We ran r2SCAN meta-GGA on YFeB₂O₆ (No. 148) (remark: not the ground state) and found that its volume is 10.4 Å³/atom.
We ran r2SCAN meta-GGA on LaAu₂In₂ (No. 139) and found that its volume is 24.0 Å³/atom.
When CdHgSnGeAs₄ (No. 82) is calculated with HSEsol, the volume is 26.0 Å³/atom.
We ran r2SCAN meta-GGA on Sr₄MnCuO₆ (No. 12) and found that its volume is 14.6 Å³/atom.
When ZrMo (No. 129) is calculated with EAM (force field), the volume is 18.8 Å³/atom.
When ordered Mg₀.₈Zn₀.₂Se (No. 119) is calculated with GGA-PBEsol, the volume is 25.4 Å³/atom.
We ran r2SCAN meta-GGA on CaMg₅P₄ (No. 164) (+0.8% biaxial strain in the (0001) plane) and found that its volume is 20.7 Å³/atom.
When SrZn₂P₂ (No. 164) is calculated with PET-OMAD-S (machine-learned potential), the volume is 19.9 Å³/atom.
When W2Ru3Al3 (Amm2) is calculated with PET-OMAD-S (machine-learned potential), the volume is 14.2 Å³/atom.
When ordered MoGe₀.₂₅Sn₀.₇₅ (No. 187) is calculated with HSE06 hybrid DFT, the volume is 17.8 Å³/atom.
When GaGeSi₆ (No. 146) is calculated with GGA-PBEsol, the volume is 18.5 Å³/atom.
We ran HSE06 hybrid DFT on perovskite Ti₃AlC (-1.2% biaxial strain in the (001) plane) and found that its volume is 14.0 Å³/atom.